Calculated properties

compound, space group, case, method, remark, result
m-hafnium dioxide, -, "defect pair of a Sr atom occupying a Hf lattice site and a W atom occupying a Hf lattice site, charge +1, spin 1/2, about C1 symmetry, nucleus: Sr with 7 O at 2.33 to 2.47 Å, part of the defect, 2.37 Å from the atom with the most spin", PBEsol on HSE06 geometries, this charge is never the stable one; the isotropic part lacks core polarization, isotropic ⁸⁷Sr hyperfine coupling constant -13.4 MHz; ⁸⁷Sr anisotropic hyperfine coupling b (A∥ = a + 2b) -5.64 MHz
amorphous In-Zn mixed oxide with a molar In-to-Zn ratio of 1:3, -, "O atom (neighbours Zn at 1.95 Å (which has 5 O), Zn at 2.00 Å (4 O), In at 2.11 Å (5 O), In at 2.28 Å (5 O); 3.44 Å from the defect) at an O vacancy holding one H (charge -1; as H on metal; the missing O was bonded to 1 In and 3 Zn; nearest metals Zn at 1.9 Å, Zn at 2.0 Å, Zn at 2.1 Å, In at 2.2 Å and Zn at 3.1 Å)", r²SCAN, "not checked against measurements; a learned potential made the glass; it may ionize in a larger cell; metals trap two of the electrons, and in HSE06 such forms are almost never as stable as charge +1; without the cell's charged background, about 0.2 eV higher per unit of positive charge; with the core hole its sign may differ", initial-state chemical shift of the O 1s binding energy from its mean in the defect-free film -0.34 eV; initial-state chemical shift of the O 1s XPS binding energy from the same atom's defect-free value -0.27 eV
diamond cubic Si, Fd-3m, "Bi on Si's site next to a vacancy of Si, charge +1, spin 1, about Cs symmetry, nucleus: Si with 3 Si at 2.34 to 2.35 Å, with the most spin, mean of 2 alike", r²SCAN on HSE06 geometries, the ground state is unsure, Voronoi atomic spin population ρ 0.433 electrons
F at the Σ5 (310)[001] symmetric tilt grain boundary in fcc Au, -, one solute atom per 0.54 nm², RPBE, the same calculation in r2SCAN missed its lab check, energy change on moving the solute from a substitutional site in bulk Au to the most stable segregation site -0.25 eV
sinoite (disilicon dinitride oxide), -, "Mn atom occupying a Si lattice site, charge -1, spin 2, about C1 symmetry, nucleus: Mn with 1 O at 1.81 Å and 3 N at 1.87 to 1.96 Å, part of the defect and with the most spin", PBEsol on HSE06 geometries, "transition-metal guests' couplings missed their lab check; the orbital term is left out, and may be large", ⁵⁵Mn isotropic hyperfine coupling constant -90.9 MHz; ⁵⁵Mn dipolar HFC constant (A∥ − A_iso)/2 -21.4 MHz
Si₃N₄/Si(111), -, N atom (bonded to 3 Si at 1.76 to 1.80 Å; 5.1 Å from the defect's centre; 2.9 Å into the amorphous Si3N4 from the other interface) at an N vacancy (charge 0; spin moment 1 μB; 4.2 Å into the amorphous Si3N4 from the interface) in a stack, PBEsol ΔSCF on HSE06 geometries, atoms' shifts narrowly missed their lab check; one small model of the interface; atoms move off their sites, initial-state part of ΔE_B(N 1s) w.r.t. the mean E_B of interior sites in amorphous Si₃N₄ with the defect absent 0.51 eV; final-state relaxation component of the nitrogen 1s photoemission shift from the average line inside the amorphous Si₃N₄ before the defect is introduced -0.40 eV
monolayer of WS2, -, "one impact of a neutral 25 eV Ar atom, incident along the normal, on a line that passes 0.49 Å from S at the top and 1.42 Å from W 1.6 Å below the top, slab at 0 K, depths below the host's highest atom, negative above it", r²SCAN molecular dynamics, "one trajectory, not a mean", kinetic energy of the substrate at t = 613.9 fs 4.03 eV
IrAl, Pm-3m, Sb on Ir's site, RPBE on r²SCAN geometries, not checked against measurements; may not be converged with the cell's size, solution energy of Sb relative to bulk Sb and bulk Ir 5.02 eV